Calculated properties

1. YHSe<sub>2</sub>, atomically thin sheet: HSEsol VBM depth below vacuum 6.61 eV
2. TlSbF<sub>6</sub>(100) slab (C2/m, No. 12), 11.4 Å film: TASK VBM depth below vacuum 8.93 eV
3. hexagonal YH<sub>3</sub>O<sub>3</sub>(0001) slab (P6<sub>3</sub>/m, No. 176), 3.5 Å film: SCAN VBM depth below vacuum 6.21 eV
4. Mg<sub>2</sub>Zn<sub>3</sub>S<sub>5</sub>(100) slab (I-4m2, No. 119), 5.8 Å film: PBEsol VBM depth below vacuum 5.79 eV